First-principles data

Boltzmann equation in r²SCAN gives ordered AgIn₀.₅Al₀.₅SeS [C2] a fractional contribution of intermode tunnelling to κph at T = 300 K from the phonon Boltzmann equation in r2SCAN of 20.50 %, a ratio of largest to smallest principal lattice thermal conductivity at 300 K from the phonon Boltzmann equation at the r²SCAN level of 1.31, a minimum over directions of the lattice thermal conductivity κl at 300 K from r2SCAN Boltzmann transport of 0.48 W/(m K), a mean relative phonon linewidth at 300 K (BTE, r2SCAN) of 5.14 % and a mean κ_lat at T = 300 K obtained by solving the phonon Boltzmann equation with r2SCAN force constants of 0.55 W/(m K).

Boltzmann equation in r²SCAN gives Sr2ZnUO6 [P21/c] a fractional contribution of intermode tunnelling to κph at T = 300 K from the phonon Boltzmann equation in r2SCAN of 20.81 %, a ratio of largest to smallest principal lattice thermal conductivity at 300 K from the phonon Boltzmann equation at the r²SCAN level of 1.16, a minimum over directions of the lattice thermal conductivity κl at 300 K from r2SCAN Boltzmann transport of 2.38 W/(m K), a mean fractional phonon linewidth ⟨Γ/ω⟩ at T = 300 K from r²SCAN of 4.4 % and an avg. lattice thermal conductivity (LTC) at 300 K with the r2SCAN meta-GGA of 2.57 W/(m K).

Boltzmann equation in r²SCAN gives In1 Rb1 Te2 [I4/mcm] a fractional contribution of intermode tunnelling to κph at T = 300 K from the phonon Boltzmann equation in r2SCAN of 5.87 %, a ratio of largest to smallest principal lattice thermal conductivity at 300 K from the phonon Boltzmann equation at the r²SCAN level of 3.01, a minimum over directions of the lattice thermal conductivity κl at 300 K from r2SCAN Boltzmann transport of 0.69 W/(m K), a mean relative phonon linewidth at 300 K (BTE, r2SCAN) of 2.43 % and an avg. lattice thermal conductivity (LTC) at 300 K with the r2SCAN meta-GGA of 1.16 W/(m K).

Boltzmann equation in r²SCAN predicts that Mg2 N2 Zn1 [I4/mmm] has a fractional contribution of intermode tunnelling to κph at T = 300 K from the phonon Boltzmann equation in r2SCAN of 1.37 %, a ratio of largest to smallest principal lattice thermal conductivity at 300 K from the phonon Boltzmann equation at the r²SCAN level of 1.29, a minimum over directions of the lattice thermal conductivity κl at 300 K from r2SCAN Boltzmann transport of 16.31 W/(m K), a mean relative phonon linewidth at 300 K (BTE, r2SCAN) of 1.47 %, a mean κ_lat at T = 300 K obtained by solving the phonon Boltzmann equation with r2SCAN force constants of 17.87 W/(m K) and a mean phonon thermal conductivity κph at 300 K and 20 nm grain size calculated with the r2SCAN functional of 6.92 W/(m K).

Boltzmann equation in r²SCAN gives Ge1 O5 Sc2 [C2/c] a fractional contribution of intermode tunnelling to κph at T = 300 K from the phonon Boltzmann equation in r2SCAN of 7.96 %, a minimum over directions of the r2SCAN lattice thermal conductivity (LTC) at 300 K of 9.08 W/(m K) and a mean relative phonon linewidth at 300 K (BTE, r2SCAN) of 1.25 %.

Boltzmann equation in r²SCAN gives CdZn3O4 [P3m1] a fractional contribution of intermode tunnelling to κph at T = 300 K from the phonon Boltzmann equation in r2SCAN of 1.00 %, a ratio of largest to smallest principal lattice thermal conductivity at 300 K from the phonon Boltzmann equation at the r²SCAN level of 2.22, a minimum over directions of the lattice thermal conductivity κl at 300 K from r2SCAN Boltzmann transport of 6.96 W/(m K), a mean relative phonon linewidth at 300 K (BTE, r2SCAN) of 1.30 %, a mean κ_lat at T = 300 K obtained by solving the phonon Boltzmann equation with r2SCAN force constants of 12.65 W/(m K) and a mean phonon thermal conductivity κph at 300 K and 20 nm grain size calculated with the r2SCAN functional of 5.1 W/(m K).

Boltzmann equation in r²SCAN predicts that Be1 N4 Si2 Zn1 [I4̄] has a fractional contribution of intermode tunnelling to κph at T = 300 K from the phonon Boltzmann equation in r2SCAN of 0.23 %, a ratio of largest to smallest principal lattice thermal conductivity at 300 K from the phonon Boltzmann equation at the r²SCAN level of 1.26, a minimum over directions of the lattice thermal conductivity κl at 300 K from r2SCAN Boltzmann transport of 48.90 W/(m K), a mean relative phonon linewidth at 300 K (BTE, r2SCAN) of 0.35 %, a mean κ_lat at T = 300 K obtained by solving the phonon Boltzmann equation with r2SCAN force constants of 53.07 W/(m K) and a mean phonon thermal conductivity κph at 300 K and 50 nm grain size calculated with the r2SCAN functional of 14.5 W/(m K).

Boltzmann equation in r²SCAN predicts that Ba2 Hf7 O16 [R3̄] has a fractional contribution of intermode tunnelling to κph at T = 300 K from the phonon Boltzmann equation in r2SCAN of 14.00 %, a ratio of largest to smallest principal lattice thermal conductivity at 300 K from the phonon Boltzmann equation at the r²SCAN level of 1.56, a minimum over directions of the lattice thermal conductivity κl at 300 K from r2SCAN Boltzmann transport of 3.93 W/(m K), a mean relative phonon linewidth at 300 K (BTE, r2SCAN) of 2.70 % and an avg. lattice thermal conductivity (LTC) at 300 K with the r2SCAN meta-GGA of 4.67 W/(m K).